Relaxed structures from a DFT study of interstitial O near the interface of HfO2/SiO2 on Si(110)

They can include metastable forms and reference structures, such as a clean host or a free molecule. Learned potentials proposed many of the starting structures, and made any amorphous part.

A periodic cell (H4Hf34O131Si122), relaxed in r2SCAN:
291
Lattice="10.8885 0 0 0 11.549 0 -0.6497 0.8591 35.8661" pbc="T T T"
Si 2.354 5.847 0.141
Si 7.977 5.988 0.212
Si 6.667 7.965 0.214
Si 2.482 9.857 0.213
Si 6.714 3.949 0.305
Si 1.132 7.901 0.293
Si 7.868 10.019 0.309
Si 2.54 2.122 0.429
Si 1.178 0.222 0.517
Si 6.452 0.354 0.488
Si 8.052 2.032 0.467
Si 1.057 3.925 0.458
Si 3.879 5.96 2.053
Si 5.239 7.918 2.125
Si 5.299 4.061 2.228
Si 9.293 5.975 2.208
Si 3.811 9.791 2.18
Si 9.295 9.84 2.242
Si 3.884 2.168 2.342
Si 10.691 7.905 2.264
Si 5.113 0.179 2.35
Si 10.732 0.157 2.422
Si 9.391 2.077 2.36
Si 10.645 4.04 2.36
Si 2.563 5.982 4.1
Si 7.9 6.026 4.099
Si 6.541 7.919 4.101
Si 6.563 0.143 4.187
Si 7.877 2.071 4.15
Si 1.176 4.081 4.208
Si 6.608 4.063 4.175
Si 1.161 7.884 4.192
Si 2.544 9.785 4.186
Si 7.966 9.798 4.188
Si 1.22 0.175 4.277
Si 2.514 2.149 4.253
Si 10.455 4.063 5.898
Si 9.246 2.065 6.042
Si 9.235 6.042 6.004
Si 5.27 0.194 6.142
Si 10.704 0.2 6.136
Si 3.923 2.136 6.149
Si 5.281 4.056 6.119
Si 3.904 5.967 6.087
Si 5.27 7.883 6.085
Si 10.722 7.869 6.132
Si 3.921 9.806 6.121
Si 9.353 9.802 6.129
O 0.175 4.057 7.405
Si 1.221 0.207 8.021
Si 6.646 4.047 8.048
Si 8.017 5.964 8.021
Si 6.627 7.874 8.021
Si 6.651 0.21 8.062
Si 2.649 2.093 8.127
Si 8.03 2.142 8.081
Si 2.657 5.992 8.121
Si 1.225 7.879 8.06
Si 2.568 9.817 8.056
Si 7.984 9.804 8.06
Si 1.409 4.046 8.464
Si 9.464 5.97 9.902
Si -0.171 11.728 9.877
Si 9.453 2.14 10.012
Si 5.35 4.025 10.019
Si -0.118 7.91 9.982
Si 5.293 7.901 9.971
Si 3.922 9.824 10.026
Si 9.371 9.812 9.976
Si 5.314 11.731 10.001
Si 3.958 2.114 10.073
Si 3.982 5.948 10.083
Si -0.085 4.073 10.268
Si 6.895 4.018 11.822
Si 8.131 5.994 11.8
Si 6.748 7.882 11.795
Si 1.148 11.731 11.763
Si 2.406 2.16 11.889
Si 1.27 7.867 11.894
Si 6.715 11.756 11.877
Si 8.149 2.051 11.985
Si 2.588 5.949 12.03
Si 2.551 9.843 11.982
Si 8.082 9.818 11.962
Si 1.093 4.066 12.28
Si 5.41 4.094 13.55
Si 5.196 0.426 13.628
Si 3.877 2.328 13.628
Si 5.423 8.005 13.694
Si -0.096 11.711 13.722
Si 4.115 6.008 13.832
Si 9.319 5.991 13.818
Si -0.039 7.781 13.812
Si 4.13 9.919 13.763
Si 9.531 9.687 13.865
Si 9.256 1.896 14.133
Si 10.485 3.988 14.216
O 1.275 11.849 14.689
H 5.907 0.69 14.88
H 8.309 6.216 14.893
O 6.398 8.335 14.974
O 3.327 2.773 15.156
O 5.672 3.947 15.222
O 0.875 7.805 15.216
O 3.547 5.473 15.321
O 8.793 9.344 15.31
O 8.263 1.474 15.411
O 3.88 9.711 15.392
O 0.291 4.226 15.717
Si 4.146 4.026 15.868
Si 7.31 9.23 15.955
O 6.869 10.785 16.137
Si 1.277 11.54 16.265
O 0.452 10.156 16.421
Si 7.634 0.588 16.642
Si 0.951 8.624 16.6
Si 3.472 9.919 16.921
O 0.521 1.166 17.015
O 2.721 11.359 16.959
Si -0.107 4.505 17.245
O 2.447 8.686 17.221
O 9.431 5.399 17.379
O 7.222 8.486 17.37
O 6.548 1.42 17.538
O 4.082 3.922 17.459
O -0.024 8.015 17.709
O 8.811 11.661 17.656
O 1.09 5.254 18.043
O 10.423 3.171 18.079
O 4.561 9.933 18.12
Si 0.489 1.927 18.416
Si 8.659 5.766 18.729
O 7.068 5.887 18.655
O 1.949 2.317 19.021
Si 6.525 1.806 19.122
O 8.999 7.338 19.189
Hf 6.864 7.941 19.199
Si 10.499 8.007 19.262
O 7.325 3.167 19.357
Hf 3.662 3.72 19.367
Hf 9.132 11.136 19.512
Si 1.272 5.555 19.647
O -0.09 1.004 19.653
O 4.784 7.908 19.673
Si 4.242 9.487 19.671
O 5.014 2.062 19.762
O 2.86 5.595 19.88
O 7.727 9.626 19.902
O 7.267 0.614 19.985
O 0.603 6.994 20.03
O 10.396 9.452 19.987
O 9.015 4.991 20.108
O 2.744 9.81 20.13
O 0.601 4.371 20.512
O 5.037 4.777 20.516
Hf 7.012 4.554 20.74
O 5.241 10.119 20.772
O 6.713 6.723 21.023
Hf 1.623 1.472 21.083
O 3.006 2.966 21.155
Hf 4.49 6.638 21.421
O 9.047 11.299 21.549
Hf 6.923 10.771 21.628
O 3.188 12.036 21.796
Hf 10.106 4.663 21.945
Hf 4.6 2.112 21.995
O 3.092 7.968 22.021
O 0.734 11.208 22.003
O 6.402 3.061 22.069
O 9.554 7.45 22.104
Hf 2.496 10.002 22.143
Hf 10.003 9.436 22.246
O 8.083 5.028 22.547
O 7.807 9.217 22.62
O 5.662 12.014 22.637
O 9.451 2.875 22.696
O 1.02 2.173 22.833
O 3.402 5.579 22.807
Hf 7.74 7.13 22.822
O 0.523 5.553 23.017
O 0.955 8.789 22.955
O 5.61 7.406 23.109
Hf 10.145 0.883 23.234
Hf 1.788 6.988 23.462
O 3.76 2.894 23.737
Hf 7.586 2.911 23.758
O 3.787 10.025 23.762
O 8.233 0.972 23.888
O 9.807 10.497 23.907
O 5.979 4.688 24.45
Hf 4.013 4.836 24.542
Hf 4.883 8.498 24.625
O 6.288 10.133 24.628
Hf 4.967 11.682 24.584
Hf 1.907 2.302 24.749
O 6.052 1.88 24.797
O 8.335 6.734 24.76
O 3.332 7.135 24.842
O 0.184 1.159 25.015
O 3.124 0.771 25.261
O 2.075 4.284 25.276
O 0.685 6.822 25.368
Hf 8.277 10.546 25.405
O 7.96 3.524 25.655
Hf 7.148 5.452 26.017
O 5.864 7.09 26.003
O 9.713 9.222 26.01
Hf 9.795 7.343 26.126
O 8.865 12.039 26.485
O 4.511 9.248 26.605
O 5.266 11.815 26.643
Hf 6.441 2.349 26.742
O 3.885 5.424 26.651
Hf 1.74 5.685 26.809
O 1.593 2.055 26.888
Hf -0.114 12.075 27.049
O 7.368 9.834 27.069
O 4.39 2.575 27.172
O 8.571 6.147 27.338
Hf 3.25 0.799 27.414
O 6.225 4.282 27.405
O 1.732 10.846 27.374
Hf 4.456 7.349 27.462
O 0.132 4.668 27.563
O 2.444 7.557 27.607
Hf 5.732 10.212 27.929
O -0.124 7.409 27.988
Hf 1.111 9.047 28.253
Hf 4.386 4.184 28.412
O 6.785 1.659 28.53
O -0.439 1.757 28.49
O 2.447 4.566 28.481
O 10.369 10.455 28.454
Hf 1.029 3.048 28.699
O 5.352 8.507 28.946
Hf 9.761 5.671 28.978
O 4.891 6.062 29.029
O 4.288 11.443 29.02
O 2.626 1.839 29.264
O 8.008 11.3 29.636
O 8.236 4.63 29.732
Si 9.47 10.627 29.801
Si 7.287 1.166 29.971
O 0.174 4.333 30.131
O 1.717 8.981 30.066
O 4.682 3.294 30.294
O 9.138 9.149 30.258
Hf 4.09 1.144 30.596
O 8.327 2.196 30.625
O 9.74 6.742 30.646
Hf 5.336 7.212 30.639
O 6.017 0.912 30.93
O -0.507 11.444 30.854
Si 8.152 3.746 31.074
O 7.206 7.5 31.051
Si 8.762 7.896 31.18
O 3.969 8.4 31.37
Si 2.373 8.479 31.477
O 0.395 2.291 31.621
Si 0.031 3.879 31.699
Si 5.17 4.039 31.701
O 4.795 5.584 31.709
O 6.767 3.898 31.886
O 1.78 7.02 31.861
Si -0.26 0.871 32.101
O 9.372 4.077 32.115
O 3.251 11.757 32.103
O 1.085 4.644 32.654
O 8.993 8.377 32.709
O 1.955 9.485 32.661
O 4.387 3.069 32.773
O 9.236 1.086 32.891
Si 1.265 6.192 33.141
Si 2.24 11.008 33.119
O 0.814 11.761 33.097
O -0.203 6.639 33.621
Si 9.546 7.686 34.039
Si 4.313 3.03 34.405
O 2.248 6.415 34.434
Si 8.909 1.146 34.462
O 2.717 10.933 34.68
O 8.366 6.878 34.798
O 8.063 2.479 34.855
O 2.77 3.042 34.887
O 5.071 4.385 34.902
H 5.121 8.81 34.884
O 8.148 11.316 34.872
O 4.994 1.661 34.959
O 10.194 8.825 34.989
O -0.57 1.293 35.2
H -0.514 4.607 35.167

A periodic cell (H4Hf34O131Si122), relaxed in r2SCAN:
291
Lattice="10.8885 0 0 0 11.549 0 -0.6497 0.8591 35.8661" pbc="T T T"
Si 2.401 5.848 0.155
Si 6.71 7.972 0.24
Si 2.535 9.871 0.232
Si 6.756 3.959 0.332
Si 8.023 5.995 0.252
Si 1.186 7.906 0.301
Si 7.905 10.033 0.327
Si 1.223 0.231 0.541
Si 6.494 0.374 0.514
Si 8.098 2.049 0.508
Si 2.582 2.135 0.457
Si 1.103 3.94 0.525
Si 3.922 5.962 2.068
Si 5.282 7.922 2.147
Si 9.342 5.971 2.248
Si 3.873 9.813 2.204
Si 9.346 9.838 2.244
Si 5.349 4.064 2.26
Si 10.734 7.904 2.265
Si 5.175 0.212 2.392
Si 10.769 0.167 2.44
Si 9.439 2.095 2.407
Si 3.916 2.186 2.376
Si 10.705 4.047 2.444
Si 2.588 5.983 4.103
Si 7.955 6.022 4.143
Si 6.588 7.91 4.117
Si 6.679 0.161 4.203
Si 6.66 4.065 4.213
Si 1.189 7.89 4.199
Si 2.568 9.791 4.188
Si 8.017 9.789 4.182
Si 1.25 0.184 4.297
Si 8.002 2.113 4.259
Si 2.544 2.155 4.292
Si 1.197 4.099 4.328
Si 4.038 2.043 6.109
Si 5.295 4.035 6.13
Si 3.91 5.948 6.083
Si 9.253 6.091 6.077
Si 5.284 7.859 6.076
Si 10.733 7.917 6.135
Si 3.945 9.773 6.11
Si 9.367 9.841 6.133
Si 5.353 11.669 6.115
Si 10.753 0.213 6.17
Si 9.387 2.163 6.187
Si 10.591 4.211 6.156
O 1.592 2.865 7.898
Si 7.963 6.007 8.04
Si 6.591 7.903 8.027
Si 1.272 11.552 8.029
Si 6.656 0.193 8.07
Si 2.779 1.773 8.051
Si 8.008 2.136 8.104
Si 6.642 4.053 8.059
Si 0.953 4.333 8.127
Si 2.588 5.974 8.068
Si 1.21 7.856 8.061
Si 2.617 9.692 8.065
Si 7.993 9.803 8.064
Si 9.337 6.067 9.948
Si -0.161 11.74 9.857
Si 9.427 2.146 10
Si 5.318 4.014 10.006
Si 3.915 5.913 10.04
Si -0.141 7.933 9.983
Si 5.25 7.869 9.966
Si 3.918 9.801 10.048
Si 9.362 9.837 9.983
Si 5.311 11.709 10.004
Si 3.95 2.089 10.053
Si 10.642 4.168 10.129
Si 2.359 2.172 11.834
Si 6.859 4.017 11.816
Si 6.679 7.895 11.809
Si 1.122 11.733 11.758
Si 8.048 6.021 11.85
Si 1.246 7.871 11.888
Si 6.699 11.759 11.887
Si 8.134 2.056 11.979
Si 2.548 5.945 11.996
Si 2.522 9.848 11.982
Si 8.052 9.814 11.958
Si 1.027 4.084 12.131
Si 5.367 4.096 13.534
Si 5.151 0.452 13.615
Si 3.815 2.349 13.591
Si 5.361 8.022 13.701
Si -0.119 11.712 13.716
Si 4.069 6.01 13.812
Si 9.29 6.002 13.829
Si -0.058 7.784 13.807
Si 4.09 9.941 13.767
Si 9.505 9.685 13.859
Si 9.235 1.9 14.124
Si 10.457 3.994 14.167
O 1.252 11.848 14.684
H 5.833 0.735 14.882
H 8.313 6.216 14.935
O 6.353 8.334 14.974
O 3.268 2.779 15.125
O 5.621 3.941 15.206
O 0.865 7.806 15.204
O 3.498 5.472 15.299
O 8.759 9.335 15.298
O 8.242 1.482 15.404
O 3.849 9.747 15.397
O 0.269 4.236 15.672
Si 4.093 4.024 15.847
Si 7.274 9.234 15.942
O 6.841 10.794 16.104
Si 1.249 11.542 16.261
O 0.429 10.154 16.409
Si 7.611 0.587 16.627
Si 0.935 8.625 16.589
Si 3.445 9.935 16.928
O 0.485 1.164 17.007
O 2.684 11.369 16.975
Si -0.119 4.512 17.207
O 2.428 8.692 17.218
O 4.037 3.913 17.437
O 9.416 5.402 17.358
O 7.192 8.502 17.364
O 6.528 1.418 17.528
O 8.783 11.648 17.642
O -0.043 8.014 17.693
O 10.414 3.181 18.049
O 1.075 5.26 18.011
O 4.541 9.945 18.12
Si 0.469 1.935 18.404
O 7.056 5.888 18.64
Si 8.647 5.764 18.711
O 1.932 2.316 19.01
Si 6.512 1.805 19.112
O 8.985 7.338 19.174
Hf 6.854 7.94 19.191
Si 10.485 8.008 19.247
O 7.312 3.167 19.345
Hf 3.649 3.72 19.354
Hf 9.117 11.138 19.5
O -0.114 1.016 19.643
Si 1.258 5.554 19.618
O 4.774 7.911 19.666
Si 4.231 9.489 19.669
O 5.003 2.062 19.752
O 2.845 5.59 19.856
O 7.714 9.626 19.896
O 7.255 0.614 19.977
O 0.591 6.992 20.008
O 10.383 9.452 19.973
O 9.003 4.991 20.092
O 2.732 9.808 20.129
O 0.586 4.372 20.487
O 5.026 4.78 20.501
Hf 7.002 4.554 20.728
O 5.229 10.121 20.772
O 6.704 6.722 21.016
Hf 1.612 1.471 21.072
O 2.995 2.965 21.142
Hf 4.487 6.64 21.416
O 9.037 11.299 21.539
Hf 6.915 10.769 21.621
O 3.179 12.037 21.789
Hf 10.1 4.665 21.929
Hf 4.591 2.113 21.984
O 3.088 7.969 22.018
O 0.725 11.207 21.992
O 6.393 3.064 22.06
O 9.547 7.449 22.09
Hf 2.49 10.003 22.141
Hf 9.996 9.437 22.234
O 8.078 5.028 22.535
O 7.801 9.215 22.611
O 5.657 12.018 22.63
O 9.447 2.877 22.684
O 1.016 2.171 22.826
O 3.401 5.578 22.798
Hf 7.736 7.129 22.815
O 0.948 8.787 22.947
O 0.52 5.553 23.001
O 5.606 7.407 23.103
Hf 10.14 0.884 23.228
Hf 1.784 6.985 23.455
O 3.757 2.895 23.727
Hf 7.582 2.916 23.748
O 3.784 10.026 23.759
O 8.231 0.977 23.886
O 9.8 10.497 23.896
O 5.981 4.69 24.445
Hf 4.015 4.838 24.536
Hf 4.88 8.498 24.62
O 6.287 10.134 24.622
Hf 4.969 11.685 24.578
Hf 1.906 2.301 24.742
O 6.05 1.884 24.794
O 8.338 6.737 24.754
O 3.332 7.129 24.835
O 0.185 1.156 25.01
O 3.127 0.774 25.256
O 2.078 4.284 25.271
O 0.686 6.819 25.362
Hf 8.278 10.547 25.401
O 7.962 3.526 25.647
Hf 7.152 5.454 26.013
O 5.866 7.09 25.998
O 9.718 9.227 26.005
Hf 9.798 7.347 26.122
O 8.869 12.037 26.483
O 3.891 5.421 26.649
O 4.512 9.245 26.602
O 5.27 11.814 26.637
Hf 6.447 2.351 26.738
Hf 1.747 5.684 26.805
O 1.596 2.054 26.884
Hf -0.109 12.073 27.047
O 7.371 9.831 27.063
O 4.398 2.574 27.175
O 8.577 6.148 27.333
Hf 3.254 0.801 27.409
O 6.23 4.283 27.401
O 1.737 10.844 27.374
Hf 4.462 7.345 27.461
O 0.139 4.67 27.562
O 2.449 7.555 27.607
Hf 5.734 10.21 27.922
O -0.121 7.415 27.985
Hf 1.119 9.047 28.26
Hf 4.394 4.183 28.415
O 6.799 1.661 28.526
O -0.433 1.757 28.487
O 2.455 4.564 28.475
O -0.51 10.455 28.462
Hf 1.035 3.048 28.697
O 5.362 8.505 28.941
Hf 9.77 5.675 28.976
O 4.9 6.061 29.028
O 4.295 11.442 29.015
O 2.633 1.839 29.259
O 8.018 11.298 29.634
O 8.25 4.627 29.729
Si 9.481 10.631 29.81
Si 7.3 1.166 29.967
O 0.189 4.34 30.128
O 1.727 8.977 30.073
O 4.685 3.296 30.304
O 9.159 9.156 30.284
Hf 4.101 1.144 30.59
O 8.34 2.193 30.626
O 9.75 6.743 30.646
Hf 5.352 7.214 30.638
O 6.027 0.914 30.924
O -0.503 11.457 30.86
Si 8.168 3.744 31.072
O 7.22 7.509 31.059
Si 8.778 7.896 31.194
O 3.985 8.401 31.368
Si 2.39 8.481 31.484
O 0.417 2.296 31.614
Si 0.049 3.884 31.696
Si 5.185 4.042 31.707
O 4.814 5.589 31.71
O 6.783 3.9 31.882
O 1.799 7.023 31.877
Si -0.241 0.882 32.107
O 9.389 4.078 32.111
O 3.272 11.763 32.104
O 1.106 4.641 32.655
O 9.016 8.361 32.727
O 1.982 9.49 32.669
O 4.415 3.086 32.798
O 9.267 1.113 32.912
Si 2.263 11.015 33.124
O 0.837 11.765 33.094
Si 1.291 6.186 33.153
O -0.177 6.625 33.641
Si 9.586 7.687 34.059
Si 4.352 3.049 34.429
O 2.278 6.401 34.445
Si 8.954 1.161 34.487
O 2.744 10.948 34.683
O 8.414 6.892 34.842
O 8.126 2.498 34.902
O 2.81 3.062 34.916
O 5.116 4.402 34.926
H 5.168 8.803 34.906
O 8.18 11.335 34.888
O 5.037 1.682 34.985
O -0.631 8.833 34.986
O -0.516 1.283 35.213
H -0.504 4.625 35.262

A periodic cell (H4Hf34O131Si122), relaxed in HSE06:
291
Lattice="10.8885 0 0 0 11.549 0 -0.6497 0.8591 35.8661" pbc="T T T"
Si 2.357 5.852 0.169
Si 6.677 7.971 0.241
Si 2.49 9.856 0.226
Si 6.727 3.954 0.344
Si 7.984 5.993 0.255
Si 1.133 7.903 0.315
Si 7.873 10.029 0.327
Si 1.193 0.223 0.539
Si 6.462 0.366 0.508
Si 8.067 2.036 0.494
Si 2.552 2.128 0.455
Si 1.069 3.929 0.488
Si 3.886 5.964 2.073
Si 5.247 7.92 2.144
Si 9.303 5.981 2.239
Si 3.82 9.792 2.193
Si 5.302 4.063 2.253
Si 10.695 7.913 2.283
Si 9.302 9.848 2.258
Si 5.119 0.181 2.366
Si 10.744 0.16 2.441
Si 9.404 2.08 2.385
Si 3.892 2.169 2.368
Si 10.651 4.046 2.383
Si 2.569 5.986 4.113
Si 7.904 6.029 4.118
Si 6.548 7.923 4.116
Si 6.57 0.144 4.197
Si 7.881 2.073 4.164
Si 1.185 4.084 4.224
Si 6.615 4.066 4.193
Si 1.169 7.888 4.204
Si 2.552 9.787 4.197
Si 7.972 9.802 4.199
Si 1.229 0.176 4.294
Si 2.519 2.15 4.27
Si 10.46 4.064 5.907
Si 9.241 6.044 6.015
Si 5.274 0.196 6.146
Si 10.706 0.201 6.144
Si 9.251 2.067 6.051
Si 5.285 4.058 6.128
Si 3.911 5.969 6.095
Si 5.275 7.884 6.094
Si 10.725 7.872 6.138
Si 3.928 9.807 6.127
Si 9.358 9.804 6.135
Si 3.93 2.136 6.158
O 0.181 4.054 7.41
Si 1.226 0.207 8.023
Si 8.018 5.964 8.024
Si 6.631 7.874 8.027
Si 6.654 0.211 8.06
Si 2.652 2.092 8.131
Si 8.032 2.142 8.084
Si 6.649 4.048 8.052
Si 2.66 5.994 8.122
Si 1.23 7.88 8.06
Si 2.569 9.818 8.055
Si 7.986 9.804 8.06
Si 1.415 4.046 8.466
Si 9.468 5.97 9.896
Si -0.169 11.729 9.873
Si 9.456 2.138 10.009
Si 5.347 4.024 10.015
Si -0.116 7.91 9.975
Si 5.291 7.902 9.968
Si 3.921 9.823 10.019
Si 9.376 9.812 9.968
Si 5.311 11.73 9.988
Si 3.959 2.113 10.072
Si 3.982 5.948 10.081
Si -0.084 4.071 10.262
Si 6.896 4.017 11.806
Si 8.127 5.994 11.782
Si 6.749 7.882 11.787
Si 1.149 11.732 11.758
Si 2.409 2.16 11.885
Si 1.269 7.864 11.885
Si 8.08 9.818 11.942
Si 6.713 11.751 11.854
Si 8.142 2.047 11.97
Si 2.586 5.946 12.023
Si 2.545 9.841 11.966
Si 1.093 4.065 12.272
Si 5.415 4.098 13.535
Si 5.197 0.418 13.603
Si 3.891 2.331 13.617
Si 5.422 8.007 13.683
Si 4.124 9.915 13.739
Si -0.107 11.709 13.706
Si 4.12 6.007 13.816
Si 9.313 5.983 13.794
Si -0.053 7.776 13.793
Si 9.522 9.685 13.844
Si 9.245 1.893 14.113
Si 10.474 3.983 14.194
O 1.253 11.858 14.677
H 5.928 0.645 14.848
H 8.309 6.202 14.872
O 6.38 8.348 14.97
O 3.349 2.777 15.142
O 5.682 3.959 15.202
O 0.848 7.792 15.2
O 3.56 5.475 15.304
O 8.774 9.344 15.28
O 8.266 1.475 15.4
O 3.867 9.708 15.364
O 0.26 4.219 15.7
Si 4.161 4.032 15.854
Si 7.302 9.237 15.944
O 6.877 10.794 16.137
Si 1.27 11.531 16.246
O 0.448 10.147 16.385
Si 7.645 0.594 16.637
Si 0.938 8.617 16.575
Si 3.459 9.904 16.892
O 2.712 11.343 16.933
O 0.527 1.146 17.018
Si -0.128 4.493 17.229
O 2.435 8.673 17.186
O 4.093 3.924 17.442
O 9.407 5.377 17.373
O 7.218 8.494 17.359
O 6.564 1.429 17.533
O 8.818 11.668 17.649
O -0.029 8.027 17.697
O 1.06 5.249 18.023
O 10.423 3.155 18.06
O 4.538 9.915 18.097
Si 0.495 1.922 18.408
Si 8.651 5.761 18.724
O 7.064 5.895 18.654
O 1.949 2.317 19.012
Si 6.537 1.813 19.115
O 8.998 7.335 19.171
Hf 6.868 7.947 19.188
Si 10.497 8.005 19.248
O 7.324 3.177 19.354
Hf 3.668 3.721 19.35
Hf 9.139 11.137 19.501
O -0.081 1.005 19.647
Si 1.257 5.544 19.624
O 4.788 7.916 19.672
Si 4.243 9.492 19.656
O 5.028 2.065 19.754
O 2.843 5.575 19.845
O 7.738 9.631 19.89
O 7.284 0.623 19.974
O 0.597 6.986 20.006
O 10.394 9.444 19.979
O 9.005 4.995 20.104
O 2.755 9.813 20.136
O 0.584 4.373 20.5
O 5.028 4.789 20.511
Hf 7.003 4.562 20.734
O 5.259 10.136 20.728
O 6.708 6.731 21.019
Hf 1.625 1.466 21.075
O 3.014 2.952 21.133
Hf 4.494 6.65 21.421
O 9.05 11.296 21.538
Hf 6.929 10.776 21.607
O 3.185 12.036 21.804
Hf 10.1 4.666 21.941
Hf 4.602 2.109 21.984
O 3.097 7.974 22.027
O 0.734 11.207 21.995
O 6.399 3.069 22.07
O 9.551 7.461 22.115
Hf 2.494 10.003 22.146
Hf 10.002 9.442 22.244
O 8.08 5.038 22.529
O 7.8 9.223 22.608
O 5.663 12.011 22.632
O 9.45 2.889 22.717
O 1.017 2.167 22.822
O 3.402 5.587 22.797
Hf 7.738 7.133 22.818
O 0.957 8.791 22.949
O 0.521 5.56 23.002
O 5.611 7.401 23.107
Hf 10.143 0.886 23.239
Hf 1.787 6.986 23.456
O 3.761 2.899 23.723
Hf 7.578 2.904 23.761
O 3.786 10.022 23.765
O 8.231 0.976 23.877
O 9.805 10.504 23.903
O 5.975 4.683 24.46
Hf 4.011 4.844 24.534
Hf 4.882 8.493 24.625
O 6.279 10.127 24.636
Hf 4.962 11.678 24.579
Hf 1.911 2.305 24.736
O 6.054 1.867 24.81
O 8.329 6.712 24.757
O 3.334 7.118 24.837
O 0.196 1.166 25.01
O 3.125 0.782 25.256
O 2.088 4.284 25.269
O 0.69 6.81 25.364
Hf 8.272 10.536 25.409
O 7.945 3.517 25.659
Hf 7.141 5.445 26.02
O 5.861 7.088 26.005
O 9.67 9.188 25.989
Hf 9.794 7.318 26.119
O 8.897 12.023 26.466
O 4.501 9.232 26.595
O 5.235 11.807 26.638
O 3.89 5.417 26.656
Hf 6.434 2.345 26.751
Hf 1.75 5.682 26.806
O 1.599 2.06 26.885
Hf -0.1 12.082 27.047
O 7.355 9.873 27.086
O 4.402 2.568 27.208
O 8.578 6.133 27.331
Hf 3.243 0.806 27.412
O 6.227 4.273 27.417
O 1.729 10.842 27.372
Hf 4.45 7.344 27.461
O 0.14 4.683 27.572
O 2.438 7.548 27.606
Hf 5.704 10.215 27.92
O -0.133 7.42 27.983
Hf 1.11 9.045 28.265
Hf 4.393 4.194 28.425
O 6.82 1.608 28.511
O -0.429 1.77 28.478
O 2.453 4.564 28.476
O -0.501 10.466 28.475
Hf 1.033 3.056 28.698
O 5.327 8.512 28.94
Hf 9.762 5.678 28.983
O 4.894 6.071 29.032
O 4.276 11.443 29.016
O 2.623 1.839 29.267
O 8.243 4.632 29.735
O 8.047 11.295 29.692
Si 9.518 10.653 29.84
Si 7.303 1.155 29.972
O 0.179 4.339 30.136
O 1.738 8.966 30.067
O 4.675 3.299 30.317
O 9.24 9.181 30.341
Hf 4.091 1.145 30.591
O 8.319 2.203 30.629
O 9.719 6.749 30.646
Hf 5.346 7.232 30.637
O 6.016 0.91 30.907
O -0.456 11.494 30.866
O 7.211 7.579 31.016
Si 8.156 3.75 31.074
Si 8.773 7.917 31.199
O 3.977 8.4 31.387
Si 2.384 8.492 31.489
O 0.411 2.321 31.659
Si 0.034 3.901 31.708
Si 5.179 4.052 31.714
O 4.826 5.599 31.705
O 6.774 3.906 31.884
O 1.779 7.048 31.901
Si -0.234 0.899 32.131
O 9.373 4.088 32.112
O 3.273 11.782 32.124
O 1.97 9.519 32.65
O 1.083 4.671 32.661
O 8.966 8.341 32.747
O 4.403 3.109 32.808
O 9.259 1.093 32.918
Si 2.262 11.029 33.133
O 0.843 11.791 33.121
Si 1.267 6.209 33.17
O -0.199 6.64 33.66
Si 9.542 7.676 34.075
Si 4.33 3.056 34.436
Si 8.921 1.148 34.487
O 2.248 6.424 34.464
O 2.723 10.925 34.695
O 8.375 6.87 34.847
O 8.085 2.482 34.889
O 2.791 3.062 34.924
O 5.089 4.404 34.941
H 5.139 8.81 34.907
O 8.148 11.325 34.89
O 5.01 1.686 34.984
O 10.196 8.82 35.012
O -0.562 1.279 35.231
H -0.496 4.611 35.195
